First-principles data

formula  symmetry  theory  remark  energy of mixing from GeSnS2Se2 and TiSnS2Se2 in the Cm structure [meV/atom]
GeS4Se4Sn2Ti  P1, triclinic  DFT-LDA  doubtful  11.62